Simulation summary

## MAX-phase V2GaC, Li on the vanadium site (Li_V), substituted fraction x = 1/16
DFT-LDA results
density of electronic states g(E) within roughly 0.4 eV on either side of the Fermi level: 0.555 states/eV per atom

## sodium beryllium phosphide NaBeP in P-6m2, No. 187, (11-20) facet, 3.7 Å thin film
HSE results
mean nearest-neighbour (NN) spacing: 2.237 Å
film thickness measured between the outermost atomic centers: 3.083 Å
shortest nearest-neighbor distance: 1.975 Å

## MnNi2Al3 intermetallic in P4/mmm, No. 123, (110) facet, 7.9 Å thin film
DFT-LDA results
E_vac − EF: 4.76 eV

## yttrium indium selenide YInSe2 in R3m, No. 160, (11-20) facet, 4.0 Å thin film
r2SCAN+SOC results
remark: doubtful: it includes the strain energy of another functional's geometry
γ_surf: 0.46 J m⁻²

## Zr4TeSSe6 in Pm
HSE06+D3(BJ) results
calculated band gap Eg: 0.39 eV

## gallium aluminum arsenide Ga2AlAs3 in C2, No. 5
GGA-PBEsol results
electron effective mass m*: 0.06 m_0

## rutile SnO2, Ge on the O site (Ge_O), doped with 6.25% germanium
HSE results
calculated widest DOS gap near the Fermi level EF: 1.194 eV
calculated energy gap between occupied and unoccupied states: 0.788 eV
experiment: undoped SnO2 (rutile, P42/mnm): band gap = 3.6 eV (single crystal)

## CdNiC2O6 in R-3, No. 148, neutral C monovacancy (V_C), calculated in a cell of 40 atoms
GGA-PBEsol results
total magnetic moment per cell: 7.917 μB
highest spin magnetic moment among all atomic sites: 1.612 μB